DFT results

m-O2Zr, pair made of fluorine at an interstitial site and hydrogen at an interstitial site (F_i–H_i), charge -1, spin 1/2, about C1 symmetry, nucleus: Zr with 7 O at 2.06 to 2.28 Å, 3.34 Å from the atom with the most spin
functional: DD-PBE0 on HSE06 geometries
remark: not checked against measurements; this charge is never the stable one
⁹¹Zr nuclear quadrupole coupling constant (NQCC): -21.0 MHz

HfZrO4 in Pc, La on Zr's site, polar orthorhombic phase, Hf and Zr in alternate (001) planes, charge +2, spin 3/2, about C1 symmetry, nucleus: Zr with 7 O at 2.01 to 2.26 Å, 2.2 Å from the atom with the most spin
functional: r2SCAN on HSE06 geometries
remark: a lower, rearranged state exists; the ground state is unsure; the defect's images may have set the spin's place
⁹¹Zr nuclear quadrupole coupling constant (NQCC): 31.1 MHz
Voronoi spin population of the atom: -0.024 electrons

zircon-type O4SiZr, missing silicon atom (v_Si), charge -1, spin 1/2, about C1 symmetry, nucleus: Zr with 8 O at 1.98 to 2.39 Å, 3.21 Å from the atom with the most spin
functional: DD-PBE0 on HSE06 geometries
remark: the state is in doubt
⁹¹Zr nuclear quadrupole coupling constant (NQCC): 28.4 MHz
Voronoi spin population of the atom: -0.002 electrons

Si-I, zirconium at an interstitial site (Zr_i), charge +2, spin 1, about C3v symmetry, nucleus: Zr with 10 Si at 2.52 to 2.85 Å, part of the defect and with the most spin
functional: DD-PBE0 on HSE06 geometries
remark: not checked against measurements
⁹¹Zr nuclear quadrupole coupling constant (NQCC): -9.85 MHz

baddeleyite-type HfO2, zirconium dopant on a hafnium site (Zr_Hf), charge -1, spin 1/2, about C1 symmetry, nucleus: Zr with 7 O at 2.11 to 2.30 Å, part of the defect and with the most spin
functional: r2SCAN on HSE06 geometries
remark: not checked against measurements
⁹¹Zr nuclear quadrupole coupling constant (NQCC): -22.9 MHz